DFT results

r²SCAN run on SrV₂O₆ in Pnma, #62, (001) surface finished: H adsorption energy at an anion site = -0.46 eV
r²SCAN run on Hf₂Zr₆N in P3̄m1, #164, (0001) surface, slab: large finished: r²SCAN adsorption energy of F = -3.166 eV
r²SCAN run on Sc₂MgO in R3̄m, #166, (101̄4) surface finished: work function φ = 3.32 eV
r²SCAN run on Cd₃₁CrO₁₆Te₁₆ in C2, #5 finished: rigidity modulus = 15 GPa, Young's modulus E = 41 GPa
r²SCAN+rVV10 run on K2SeO3 in P-3, (01-11) surface finished: specific surface energy = 0.40 J/m2
HSE run on Sr₃(BO₃)P in P6₃/mmc, #194 finished: calculated energy gap = 2.92 eV
r²SCAN run on Ac₆IrO₁₂ in R3̄, #148 finished: B0 = 116 GPa
r²SCAN run on YAgTe₂ in P4̄2₁m, #113 finished: atomic volume = 29.9 Å³ per atom
r²SCAN run on Ti3AlO in Pm-3m, (100) surface finished: specific surface energy = 1.46 J/m2
r²SCAN run on SnTaNbO6 in Cc finished: atomic volume = 13.0 Å³ per atom
r²SCAN run on Mg₆Ni₁₆As₇ in Fm3̄m, #225 finished: atomic volume = 12.9 Å³ per atom
GW (G0W0 from r²SCAN) run on calcite-type InBO₃ in R3̄c, #167, start: r²SCAN finished: calculated energy gap = 5.57 eV; vs experimental value: band gap 5.3 eV (calcite type, powder)
RPBE run on Fe5Pt4 in I4/mmm, (109) surface finished: energy of hydrogen adsorption with the revised Perdew–Burke–Ernzerhof (RPBE) functional = -0.48 eV
r²SCAN+rVV10 run on Cu2InGaTe2Se2 in C2, (11-1) surface finished: specific surface energy = 0.49 J/m2
r²SCAN+rVV10 run on LaSc₃Se₆ in P2₁/m, #11, (301̄) surface finished: specific surface energy = 0.62 J/m2
HSE run on Pb4Zr3TiO12 in Pm finished: net spin moment = 0.00 μ_B/atom
r²SCAN+rVV10 run on CrHfTe₄ in P2/m, #10 (remark: the magnetic order is undecided) finished: net spin moment = 0.44 μ_B/atom
r²SCAN run on CaGeN2 in I-42d, neutral N vacancy, N-rich finished: ΔEf = 2.89 eV
RPBE run on ZrGaGe in I41/amd, (001) surface, slab: large finished: energy of oxygen adsorption with the revised Perdew–Burke–Ernzerhof (RPBE) functional = -0.159 eV
r²SCAN run on Cu₅Zn₄Te₃O₁₈ in C2/c, #15, (111) surface (remark: may be polar) finished: specific surface energy = 1.00 J/m2
HSE run on RbCu3S2 in C2/m finished: calculated energy gap = 1.58 eV
r²SCAN run on MgCdZn2O4 in Pm finished: ΔHf = -1.81 eV atom⁻¹
r²SCAN+rVV10 run on Cs2InCl5 in Pnma finished: volumetric mass density = 3.72 g/cm^3, energy relative to competing phases = 3 meV per atom, atomization energy per atom = 3.34 eV atom⁻¹
G0W0 with the Bethe-Salpeter equation (from r²SCAN) run on BaAl2Sb2O7 in R32 finished: lowest G₀W₀-BSE excitation energy at Q = 0 = 4.97 eV, calculated binding energy of the exciton associated with the optical gap = 0.97 eV